Simulation summary

TiZr2Zn3 (space group P4/mmm) by DFT-PBEsol (remark: doubtful) => intrinsic resistivity at 300 K 32.2 μΩ cm
monoclinic In2Ga2NAs3 (space group Cm) by optB86b-vdW (remark: doubtful: it includes the strain energy of another functional's geometry) => formation energy per atom -0.15 eV/atom
triclinic CsVOBr3Cl (space group P1) by mBEEF (remark: doubtful) => directionally averaged hole effective mass (harmonic mean) 2.732 mₑ
trigonal SrCa2Sb2 (space group P-3m1), lattice parameters set to SrCa2As2 values by N12-SX => calculated band gap Eg 1.55 eV
CdGa2O4 (space group P-42m), +2.4% biaxial strain in the (001) plane, other dimensions held by SevenNet-0 (machine-learned potential) => elastic strain energy 9.363 meV/atom, mean in-plane stress (negative in compression) 4.128 GPa
tetragonal Sc2ZnAl (space group P4/mmm) by HSEsol => calculated band gap Eg 0.00 eV
NbTi2CN2 (space group Amm2) by DFT-PBEsol (remark: without LO-TO splitting) => highest optical phonon frequency at Γ 562 cm^-1
trigonal Be3Zn3SeTe5 (space group P3m1) by PET-MAD-S 1.6 (machine-learned potential) => lowest optical phonon frequency at Γ (imaginary shown as negative) 32.88 cm^-1, isotropic average of the lattice thermal conductivity tensor at room temperature 15.05 W m⁻¹ K⁻¹, κL (⊥ c, 300 K) 17.66 W m⁻¹ K⁻¹, lattice thermal conductivity κL along c at room temperature 9.829 W m⁻¹ K⁻¹, mean phonon thermal conductivity κph at room temperature, excluding phonon-isotope scattering 15.97 W m⁻¹ K⁻¹